Calculated properties

Cu3Ga8Pd2 (Cmmm, orthorhombic) | r2SCAN+SOC (remark: doubtful: it includes the strain energy of another functional's geometry) | formation energy per atom: -0.23 eV/atom
W2VMoS2Te5Se (P1) | rev-vdW-DF2 | average volume per atom: 23.1 A^3/atom
N4Zr3 (R-3m, rhombohedral), neutral Vac_Zr (6-fold site), N-rich limit, 28-atom supercell | PET-OMat-S (machine-learned potential) | E_f: 5.83 eV
MgHgI2 (R-3m), (11-20) surface, 8.2 Å film | optPBE-vdW (remark: doubtful: it includes the strain energy of another functional's geometry) | specific surface energy: 0.15 J/m^2